Simulation summary

HSE06 run on diffusion of the B interstitial or interstitialcy along the Σ5 (210)[001] symmetric tilt grain boundary in diamond-cubic Si, q = 0 (remark: not checked against measurements; a filled level lies in the conduction band, so the defect's own charge may not be the cell's) finished: excess migration barrier over bulk for the easiest direction = 0.75 eV, migration barrier in the easiest direction minus the bulk's, plus the segregation energy = -0.44 eV
r2SCAN run on diffusion of the pair of substitutional S and a vacancy on Al sites along the Σ5 (310)[001] symmetric tilt grain boundary in CsCl-type RuAl (remark: not checked against measurements; the defect's lowest form includes an antisite, and might come apart; not relaxed in its magnetic state; a lower path may exist) finished: excess migration barrier over bulk for the easiest direction = -1.67 eV, migration barrier in the easiest direction minus the bulk's, plus the segregation energy = -3.81 eV